First-principles data

crystal & space group & functional & volume [Å³/atom] \\
\hline
NbWB & Cmcm & r²SCAN & 12.9 \\